| formula | system | functional | remark | Ga 1s binding energy shift in the initial-state approximation, relative to the Ga mean in the pristine film [eV] | initial-state Ga 1s core-level binding energy shift relative to the same atom in the defect-free structure [eV] |
|---|---|---|---|---|---|
| amorphous InGaZnO4 | Ga atom (bonded to 6 O; 3.90 Å from the defect) at an O vacancy with one H 2.6 Å away (charge -1; as H on metal; the missing O was bonded to 1 In, 1 Ga and 1 Zn; the metals nearest to the vacant site are In at 1.5 Å, Ga at 1.6 Å, Ga at 2.6 Å, Ga at 3.5 Å and Ga at 3.6 Å) | r2SCAN meta-GGA | not checked against measurements; a learned potential made the glass; the structure isn't a minimum in HSE06; metals trap two of the electrons, and in HSE06 such forms are almost never as stable as charge +1; without the cell's charged background, about 0.2 eV higher per unit of positive charge; with the core hole its sign may differ | -0.28 | -0.01 |
| amorphous Ga2O3 | Ga atom (bonded to 4 O; 3.77 Å from the defect) at an O vacancy (charge +2; the missing O was bonded to 2 Ga; nearest metals Ga at 2.5 Å, Ga at 2.9 Å, Ga at 3.2 Å, Ga at 3.4 Å and Ga at 3.6 Å) | r2SCAN meta-GGA | not checked against measurements; a learned potential made the glass; includes a lasting rearrangement of the glass; without the cell's charged background, about 0.2 eV higher per unit of positive charge; with the core hole its sign may differ | 0.10 | 0.12 |
| amorphous gallium zinc oxide with an atomic Ga:Zn ratio of 2:1 | Ga atom (bonded to 4 O; 3.50 Å from the defect) at interstitial H (charge -1; as H on metal; nearest metals Ga at 1.6 Å, Zn at 1.8 Å, Zn at 3.0 Å, Ga at 3.4 Å and Ga at 3.4 Å) | r2SCAN meta-GGA | not checked against measurements; a learned potential made the glass; usually not the lowest form at this charge; without the cell's charged background, about 0.2 eV higher per unit of positive charge; with the core hole its sign may differ | -0.55 | -0.08 |
| amorphous gallium zinc oxide with an atomic Ga:Zn ratio of 5:1 | Ga atom (bonded to 5 O; 3.22 Å from the defect) at an O vacancy holding one H (charge +1; as H on metal; the missing O was bonded to 2 Ga and 1 Zn; nearest metals Ga at 1.7 Å, Zn at 2.0 Å, Ga at 2.5 Å, Ga at 2.8 Å and Ga at 3.2 Å) | r2SCAN meta-GGA | not checked against measurements; a learned potential made the glass; without the cell's charged background, about 0.2 eV higher per unit of positive charge; with the core hole its sign may differ | -0.24 | 0.06 |
| amorphous In-Ga oxide (In:Ga = 1:2) | Ga atom (bonded to 5 O; 3.07 Å from the defect) at interstitial H (charge +1; as a hydroxyl; nearest metals Ga at 2.4 Å, Ga at 2.4 Å, Ga at 3.0 Å, Ga at 3.1 Å and In at 3.4 Å) | r2SCAN meta-GGA | not checked against measurements; a learned potential made the glass; without the cell's charged background, about 0.2 eV higher per unit of positive charge; with the core hole its sign may differ | 0.17 | 0.05 |
| amorphous gallium zinc oxide with an atomic Ga:Zn ratio of 1:1 | Ga atom (bonded to 4 O; 2.06 Å from the defect) at an O vacancy (charge +2; the missing O was bonded to 2 Ga and 1 Zn; nearest metals Zn at 1.5 Å, Ga at 2.1 Å, Ga at 2.9 Å, Zn at 3.1 Å and Ga at 3.3 Å) | r2SCAN meta-GGA | not checked against measurements; a learned potential made the glass; includes a lasting rearrangement of the glass; without the cell's charged background, about 0.2 eV higher per unit of positive charge; with the core hole its sign may differ | 0.04 | 0.07 |
| amorphous In-Ga-Zn-O (In:Ga:Zn = 1:4:1) | Ga atom (bonded to 5 O; 3.29 Å from the defect) at interstitial H (charge -1; as H on metal; nearest metals In at 1.8 Å, In at 3.0 Å, Ga at 3.1 Å, Ga at 3.2 Å and Ga at 3.2 Å) | r2SCAN meta-GGA | not checked against measurements; a learned potential made the glass; usually not the lowest form at this charge; includes a lasting rearrangement of the glass; without the cell's charged background, about 0.2 eV higher per unit of positive charge; with the core hole its sign may differ | -0.12 | 0.10 |
| amorphous In-Ga-Zn-O (In:Ga:Zn = 2:3:1) | Ga atom (neighbours O at 1.87, 1.88, 1.94 and 2.08 Å; H at 1.71 Å; nearest metal Zn at 2.90 Å; 1.71 Å from the defect) at an O vacancy holding one H (charge -1; as H on metal; the missing O was bonded to 1 In and 2 Ga; nearest metals In at 1.8 Å, Ga at 1.8 Å, Ga at 2.4 Å, Zn at 2.8 Å and In at 2.9 Å) | r2SCAN meta-GGA | not checked against measurements; a learned potential made the glass; metals trap two of the electrons, and in HSE06 such forms are almost never as stable as charge +1; without the cell's charged background, about 0.2 eV higher per unit of positive charge; with the core hole its sign may differ | -0.11 | -0.23 |
| amorphous In-Ga oxide (In:Ga = 1:5) | Ga atom (bonded to 4 O; to 5 O without the defect; 2.08 Å from the defect) at an O vacancy with one H 3.2 Å away (charge -1; as H on metal; the missing O was bonded to 3 Ga; the metals nearest to the vacant site are Ga at 1.6 Å, In at 1.8 Å, Ga at 2.1 Å, Ga at 3.1 Å and Ga at 3.4 Å) | r2SCAN meta-GGA | not checked against measurements; a learned potential made the glass; metals trap two of the electrons, and in HSE06 such forms are almost never as stable as charge +1; without the cell's charged background, about 0.2 eV higher per unit of positive charge; with the core hole its sign may differ | 0.64 | 0.16 |
| amorphous In-Ga-Zn-O (In:Ga:Zn = 1:2:1) | Ga atom (bonded to 4 O; to 5 O without the defect; 2.51 Å from the defect) at an O vacancy holding one H (charge -1; as H on metal; the missing O was bonded to 2 In, 1 Ga and 1 Zn; nearest metals Zn at 1.9 Å, In at 2.3 Å, In at 2.3 Å, Ga at 2.5 Å and In at 3.4 Å) | r2SCAN meta-GGA | not checked against measurements; a learned potential made the glass; it may ionize in a larger cell; metals trap two of the electrons, and in HSE06 such forms are almost never as stable as charge +1; without the cell's charged background, about 0.2 eV higher per unit of positive charge; with the core hole its sign may differ | -0.34 | -0.16 |
| amorphous In-Ga-Zn-O (In:Ga:Zn = 3:2:1) | Ga atom (bonded to 5 O; 3.75 Å from the defect) at an O vacancy holding one H (charge -1; as H on metal; the missing O was bonded to 2 In and 1 Ga; nearest metals Ga at 1.9 Å, In at 2.3 Å, In at 2.3 Å, In at 3.3 Å and In at 3.5 Å) | r2SCAN meta-GGA | not checked against measurements; a learned potential made the glass; it may ionize in a larger cell; metals trap two of the electrons, and in HSE06 such forms are almost never as stable as charge +1; without the cell's charged background, about 0.2 eV higher per unit of positive charge; with the core hole its sign may differ | -0.20 | 0.03 |